Simulation summary

In2S3 (indium sulfide) (R-3c, rhombohedral), shear strain of +3% between the [0001] and [1-100] directions by DD-r2SCANH => calculated minimum direct energy gap 2.015 eV; vs lab value: unstrained In2S3 (β, I41/amd): smallest direct gap = 2.03 eV (300 K, optical)
K2TlInCl8 (I-4, tetragonal), at 1 GPa by GGA-PBEsol (remark: without LO-TO splitting) => highest Γ-point phonon frequency 314 cm^-1